Calculated properties

fluorinated (10-10)-oriented wurtzite ZnO, fluorine areal density 11.9×10¹⁴ cm⁻², top Zn atom (originally bonded to 4 F and 1 O) carrying 2 I (the surface has 2 F fewer), A = 1.34 nm² per surface cell by r2SCAN+rVV10 (remark: a state may be metastable; the surface is metastable, as it has a lower form) -> Bader charge of the Zn atom 1.09 e, total Bader charge of the ligands -0.80 e, outward displacement of the Zn atom 1.39 Å, length of the Zn atom's shortest bond to the surface 1.97 Å, number of the Zn atom's remaining bonds to the surface 2